First-principles data

FeCo2 (C2/m) / DFT-PBEsol / cell volume per atom: 11 Å³/atom